Computed values

Compound	Symmetry	Case	Theory	Remark	Top optical phonon [cm-1]
BiS₂Tl	R3̄m, #166	pressurized to 0.5 GPa	r²SCAN	without LO-TO splitting	245
F₆InNaSn	P312, #149	-	HISS	without LO-TO splitting	580
B₂Ga₃P₃Sb₂	R3m, #160	biaxially strained by +1% in the (0001) plane	GGA-PBEsol	without LO-TO splitting	677
KLa2NbO6	C2/m	+1% biaxial strain in the (001) plane	r²SCAN	without LO-TO splitting	792
Co₃HfIn₃Zn₃Zr₂	Imm2, #44	biaxially strained by +1% in the (001) plane	r²SCAN	without LO-TO splitting	232
AuO₂Rh	P6₃/mmc, #194	-	r²SCAN	without LO-TO splitting	645
Ga₇N₂P₂Sb₃	R3m, #160	-	GGA-PBEsol	without LO-TO splitting	613
Al7P2N3Sb2	R3m	-	GGA-PBEsol	without LO-TO splitting	740
Bi₆Ga₅In	P3m1, #156	biaxially strained by -3% in the (0001) plane	r²SCAN	doubtful: differences from other cells or methods may come from unequal k-meshes, smearings or other settings; without LO-TO splitting	189
N₂OTaY	Pmc2₁, #26	-	r²SCAN	without LO-TO splitting	932
InLu₂O₆Sn₃	C2/m, #12	-	SevenNet-l3i5 (machine-learned potential)	without LO-TO splitting	476
K3Ag2AuF6	C2/m	-	PET-MAD-S 1.6 (machine-learned potential)	without LO-TO splitting	521